DFT results

r2SCAN+rVV10 predicts that KNaMo<sub>2</sub>O<sub>7</sub> (P2<sub>1</sub>, no. 4) has a change of the mean refractive index with pressure of 18.35 10⁻³ per GPa, a largest stress-optic coefficient of 25.3 per TPa, a largest acousto-optic figure of merit for longitudinal sound of 61.5 10⁻¹⁵ s³/kg and a largest Brillouin figure n⁷p²/ρv of 1195.5 10⁻⁹ m² s/kg.
HSE06 predicts that CdHfF<sub>6</sub> (Fm-3m, no. 225) has an energy of formation of -3.4 eV/atom.
r2SCAN gives Li<sub>2</sub>Mg<sub>3</sub>Si<sub>2</sub> (R3m, no. 160) an energy of formation of -0.2 eV/atom.
r2SCAN gives MgSc<sub>2</sub>O<sub>4</sub> (R3m, no. 160) an electronic permittivity of 3.76, a lowest optical vibration at Γ of 149 cm⁻¹ and a highest vibration at Γ, with the longitudinal shift of 723 cm⁻¹.
r2SCAN gives InGeTe<sub>3</sub> (R-3, no. 148) a volume of 33 Å³/atom.
HSE06 predicts that CaCuScS<sub>3</sub> (Cmcm, no. 63) has a calculated least direct gap of 2.10 eV.
r2SCAN gives LiCdBS3 (P-6) an energy of formation of -0.8 eV/atom.
r2SCAN gives LiCa2PdH6 (Fm-3m) an energy of formation of -0.5 eV/atom.